Computed values

crystal; system; method; remark; result
Al diffusion along the coincidence interface of Cu(111) with Ta-terminated trigonal Ta2N(0001); matched at 13:9 surface cells, rotated by 13.9°, Ta2N strained by -1.2% and -1.2%; RPBE; "the same calculation in r2SCAN missed its lab check; an idealized interface"; segregation energy from its most stable site in bulk Cu (negative if bound) -0.25 eV
amorphous gallium-zinc oxide (5:1 Ga:Zn); "Ga atom (neighbours O at 1.87, 1.88, 1.91, 1.92 and 2.03 Å; nearest metal Ga at 2.81 Å), defect-free, quenched sample 4"; HSE06 ΔSCF on r2SCAN geometries; "not checked against measurements; a learned potential made the glass"; core-level Ga 2p binding-energy shift (relative to its element's mean in the defect-free film) -0.29 eV
wurtzite GaN co-doped with Li (4.17% of cation sites) and Si (8.33% of cation sites); stress-free, one quasi-random Ga42Si4Li2N48 cell, uniform polarization reversal through the layered hexagonal structure; DFT-LDA; "the same calculation in r2SCAN+rVV10 missed its lab check; real films switch at far lower fields"; "intrinsic coercive field from the path's steepest slope (forward) 41.8 MV/cm; intrinsic coercive field from the path's steepest slope (backward) 43.0 MV/cm"
polar orthorhombic (Pca21) ZrO2 with La on 12.5% of the cation sites and Mo on 6.25% of the cation sites; stress-free, one quasi-random Zr26La4Mo2O64 cell, uniform polarization reversal through the tetragonal structure; DFT (PBEsol); "not checked against measurements; probably an upper bound; the tetragonal structure is distorted"; switching barrier 7.7 meV per formula unit
an O vacancy near the interface of ZrO2/SiO2 on Si(001); 0.8 Å into the amorphous SiO2 from interface 3, the second interface of SiO2 with ZrO2, at a site bonded to 1 Si + 2 Zr; HISS; "one site in one model; a nearby site is lower; a lower state of another sort isn't counted; the same calculation in HSE06 missed its lab check"; effective correlation energy U (charge 0) 0.93 eV
amorphous HfO2 with a surface OH density of 6.7 nm⁻²; "band of the antisymmetric Hf-O stretch of O bonded to two Hf (mixed with the antisymmetric Hf-O stretch of OH bonded to two Hf; one mode per cell) at the reacting site after the step O-H* + O-HfCl3* → (O)2HfCl2* + HCl (earlier: HfCl4 binds at O-H and loses Cl as HCl), 1.2 nm² cell"; r2SCAN+rVV10; "one small patch, and a learned potential made the glass; the product may have lower forms"; "mean length of the stretching bonds 1.947 Å; Cartesian force constant between the bond's two atoms (along the bond) 17.6 eV/Å²; share of the named motion in the band 63 %"
amorphous In-Ga oxide (In:Ga = 1:1); "In atom (with a share of the trapped electrons; neighbours O at 2.18, 2.20, 2.27 and 2.33 Å; nearest metal Ga at 2.60 Å; 2.45 Å from the defect) at interstitial H (charge -1; as a hydroxyl; nearest metals In at 2.4 Å, Ga at 2.6 Å, In at 2.8 Å, Ga at 3.1 Å and Ga at 3.3 Å)"; LAK ΔSCF on r2SCAN geometries; "not checked against measurements; a learned potential made the glass; metals trap two of the electrons, and in HSE06 such forms are almost never as stable as charge +1; without the cell's charged background, about 0.2 eV higher per unit of positive charge"; core-level In 3d binding-energy shift (relative to its element's mean in the defect-free film) -0.15 eV
Ge-I; C interstitial defect, at the measured lattice, charge +1, spin 1/2, about C2v symmetry, nucleus: Ge with 4 Ge at 2.43 to 2.45 Å, 7.04 Å from the atom with the most spin, mean of 4 alike; r2SCAN on HSE06 geometries; -; net spin on the atom (in its Voronoi cell) 0.004 electrons